With a mean-field microkinetic model on RPBE//rev-vdW-DF2 (worse than guessing on published processes), we obtain for thermal ALD of Rh on Rh(100) from [RhCl(PF3)2]2, then O3 (doses: 10 Pa for 2 s then 100 Pa for 10 s, with 5 s purges) (remark: this model missed its lab check; saturation is unsure, as dense layers rebuild the surface; no growth of Rh, with solid RhO2 favoured; that may be false, as this functional puts deposition too far uphill) a net growth per cycle (GPC) of Rh at 100 °C of 0.00 atoms/nm².